DFT results

MoAsP (Pmc21, #26), 1 + 1 superlattice; DFT (PBEsol); density of states N(E) averaged over approximately EF ± 0.4 eV 0.222 states/eV per atom
NbVTe4 (P-3m1), 1 + 1 superlattice; r²SCAN+D3(BJ); density of states N(E) averaged over approximately EF ± 0.4 eV 0.636 states/eV per atom; spin polarisation of the electronic states near the Fermi level 40.46 %; largest atomic spin magnetic moment 1.648 μB
Hf-Cu compound HfCu3 (Pm-3m, #221); rMS-RPBEl; density of states N(E) averaged over approximately EF ± 0.4 eV 0.949 states/eV per atom
Mn-Fe compound MnFe3 (P4/mmm, #123); DFT (r2SCAN); density of states N(E) averaged over approximately EF ± 0.4 eV 0.630 states/eV per atom; spin polarisation of the electronic states near the Fermi level 21.76 %; largest atomic spin magnetic moment 2.571 μB
Zn-Ga-Mg-Al compound Zn4Ga2MgAl (C2/m, #12), 2 + 2 superlattice; DFT (r2SCAN); density of states N(E) averaged over approximately EF ± 0.4 eV 0.287 states/eV per atom
Cd-Zr compound CdZr3 (I4/mmm, #139); BLYP; density of states N(E) averaged over approximately EF ± 0.4 eV 1.017 states/eV per atom
V2FeRu (Pmma), 4 + 4 superlattice; DFT (PBEsol); density of states N(E) averaged over approximately EF ± 0.4 eV 1.280 states/eV per atom; spin polarisation of the electronic states near the Fermi level 25.97 %; largest atomic spin magnetic moment 1.275 μB
manganese cobalt tin silicide Mn4Co2SnSi (P-4m2, #115), 2 + 2 superlattice; DFT (r2SCAN) (remark: doubtful); density of states N(E) averaged over approximately EF ± 0.4 eV 0.554 states/eV per atom; spin polarisation of the electronic states near the Fermi level 34.98 %; largest atomic spin magnetic moment 3.444 μB
Au-In compound Au2In3 (P-3m1, #164); DFT (r2SCAN); density of states N(E) averaged over approximately EF ± 0.4 eV 0.344 states/eV per atom
Co2TiSi2 (I4/mmm); BLYP; density of states N(E) averaged over approximately EF ± 0.4 eV 0.646 states/eV per atom
W-Re-Al compound WRe4Al (F-43m, #216); hybrid DFT (HSE06); density of states N(E) averaged over approximately EF ± 0.4 eV 0.666 states/eV per atom
zirconium niobium molybdenum germanide ZrNbMo2Ge2 (Pmn21, #31); DFT-LDA; density of states N(E) averaged over approximately EF ± 0.4 eV 0.644 states/eV per atom
Pd-Ag-Au-Sn compound Pd4AgAuSn2 (P4/mmm, #123), 1 + 1 superlattice; DFT (PBEsol); density of states N(E) averaged over approximately EF ± 0.4 eV 0.386 states/eV per atom
NbMoWAl (P4/mmm), 2 + 2 superlattice; DFT (PBEsol); density of states N(E) averaged over approximately EF ± 0.4 eV 0.833 states/eV per atom
In2BPBi2 (I-4m2); r²SCAN+D4; density of states N(E) averaged over approximately EF ± 0.4 eV 0.212 states/eV per atom
cobalt silicide CoSi (Pnma, #62); SCAN; density of states N(E) averaged over approximately EF ± 0.4 eV 0.459 states/eV per atom
Ti-Sn-Pb compound Ti6SnPb (F4132, #210), 2 + 2 superlattice; hybrid DFT (HSE06); density of states N(E) averaged over approximately EF ± 0.4 eV 0.895 states/eV per atom
CrMnAsP (Pm), 1 + 1 superlattice; HSE12; density of states N(E) averaged over approximately EF ± 0.4 eV 0.262 states/eV per atom; spin polarisation of the electronic states near the Fermi level -41.93 %; largest atomic spin magnetic moment 3.275 μB
Hf2NiCu3AlGa (P3m1, #156), 1 + 1 superlattice; SCAN; density of states N(E) averaged over approximately EF ± 0.4 eV 0.415 states/eV per atom
Au-Ga compound Au2Ga (Pnma, #62); DFT-LDA (remark: doubtful: the cells may differ in a second way, such as a distortion that only some of them made, so their differences needn't come from the stated change); density of states N(E) averaged over approximately EF ± 0.4 eV 0.265 states/eV per atom
Co-Ni-Fe compound CoNiFe2 (Imm2, #44); LDA (VWN); density of states N(E) averaged over approximately EF ± 0.4 eV 1.479 states/eV per atom; spin polarisation of the electronic states near the Fermi level 6.20 %; largest atomic spin magnetic moment 1.958 μB
Y-Ho-Ga compound YHoGa4 (F-43m, #216), 1 + 1 superlattice; BEEF-vdW; density of states N(E) averaged over approximately EF ± 0.4 eV 1.140 states/eV per atom; spin polarisation of the electronic states near the Fermi level -56.82 %; largest atomic spin magnetic moment 3.420 μB
manganese iron germanide Mn2FeGe (F-43m, #216); DFT (PBEsol) (remark: doubtful); density of states N(E) averaged over approximately EF ± 0.4 eV 0.650 states/eV per atom; largest atomic spin magnetic moment 2.411 μB
Ti-Nb compound TiNb (Pmmn, #59); optB88-vdW; density of states N(E) averaged over approximately EF ± 0.4 eV 1.652 states/eV per atom